DFT results

formula; symmetry; system; functional; remark; result
triclinic ordered PtS0.5Se1.5; P-1, No. 2; -; LDA; -; density of states N(E) averaged over approximately EF ± 0.4 eV 0.237 states/eV per atom
monoclinic ordered Ta0.5Nb0.5B; P21/m, No. 11; P21/m ordering, 60% unlike pairs; PBE; -; density of states N(E) averaged over approximately EF ± 0.4 eV 0.218 states/eV per atom
trigonal MgP2H8; P-3m1, No. 164; -; r2SCAN+rVV10; -; density of states N(E) averaged over approximately EF ± 0.4 eV 0.263 states/eV per atom
orthorhombic RuNi3Si8; Cmmm, No. 65; (001) biaxial strain, ε = -1%; PBEsol; -; "density of states N(E) averaged over approximately EF ± 0.4 eV 0.236 states/eV per atom; strain-induced change in total energy 2.302 meV per atom; mean in-plane normal stress in the tension-positive convention -2.794 GPa"
trigonal Pb3C2Ge; P3m1, No. 156; under 1 GPa pressure; LDA; -; density of states N(E) averaged over approximately EF ± 0.4 eV 0.241 states/eV per atom
orthorhombic V2TaNbO8; Immm, No. 71; -; PBE; -; "density of states N(E) averaged over approximately EF ± 0.4 eV 0.512 states/eV per atom; DOS spin polarization near EF 87.72 %; maximum atom-resolved spin moment 1.678 μ_B"
rhombohedral Mo6PbS8; R-3, No. 148; (0001) biaxial strain, ε = +3%; RPBE; doubtful; density of states N(E) averaged over approximately EF ± 0.4 eV 0.510 states/eV per atom
rhombohedral Co3NiSi8; R-3m, No. 166; (10-10) in-plane biaxial strain of +2%, no out-of-plane cell relaxation; PBE; -; "density of states N(E) averaged over approximately EF ± 0.4 eV 0.302 states/eV per atom; strain-induced change in total energy 12.02 meV per atom; mean in-plane normal stress in the tension-positive convention 7.167 GPa"
trigonal In2Al4N3Sb3; P3m1, No. 156; under 4 GPa pressure; LDA; -; density of states N(E) averaged over approximately EF ± 0.4 eV 0.264 states/eV per atom
tetragonal Co2Ni3Si10; I4/mmm, No. 139; (001) biaxial strain, ε = -4.5%; r2SCAN; -; "density of states N(E) averaged over approximately EF ± 0.4 eV 0.180 states/eV per atom; strain-induced change in total energy 42.90 meV per atom; mean in-plane normal stress in the tension-positive convention -12.22 GPa"
monoclinic ZrMoO4; P21, No. 4; under uniaxial strain of +1.5% in the [001] direction; PBEsol; -; "density of states N(E) averaged over approximately EF ± 0.4 eV 0.382 states/eV per atom; strain-induced change in total energy 1.486 meV per atom; σ (uniaxial, tension positive) 3.270 GPa"
trigonal NaLiNi4O6; P-3m1, No. 164; -; r2SCAN; -; "density of states N(E) averaged over approximately EF ± 0.4 eV 0.372 states/eV per atom; DOS spin polarization near EF 95.56 %; maximum atom-resolved spin moment 1.340 μ_B"
Mg2NbO4; Imma; on the lattice of Mg2TiO4; PBE; doubtful; density of states N(E) averaged over approximately EF ± 0.4 eV 0.221 states/eV per atom
rhombohedral ordered Si3.5Ge0.5C3; R3m, No. 160; -; rev-vdW-DF2; doubtful: the k-mesh, or the interpolation on it, may be too coarse; density of states N(E) averaged over approximately EF ± 0.4 eV 0.126 states/eV per atom
monoclinic TaMo3S6Se2; Pm, No. 6; (001) biaxial strain, ε = +2%; GFN1-xTB (tight binding); -; density of states N(E) averaged over approximately EF ± 0.4 eV 0.342 states/eV per atom
trigonal Ta2W2Se5Te3; P3m1, No. 156; -; rev-vdW-DF2; -; density of states N(E) averaged over approximately EF ± 0.4 eV 0.395 states/eV per atom